A Ru atom (in C9H9O3Ru; bonded to 7 C, and to Pt of the surface) of the adsorbed product of the step Ru(dmbd)(CO)3 → C9H9O3Ru* + H* (Ru(dmbd)(CO)3 dissociates at a C-H bond of one of the diene's methyls; dmbd = 2,3-dimethylbutadiene) on Pt(111)-(2×2) with 0.25 ML of O in fcc sites (adsorbate coverage of 0.94 per nm²) was studied in PBEsol ΔSCF on r2SCAN+rVV10 geometries (remark: not checked against measurements; the program warned about the relaxation's electronic state; the product may have lower forms; less sure for a transition metal in a compound), where its core-level Ru 3d5/2 binding-energy shift (relative to Ru bonded to 7 C in gaseous Ru(dmbd)(CO)3, after adding the adsorbate-free surface's work function) equals -0.96 eV.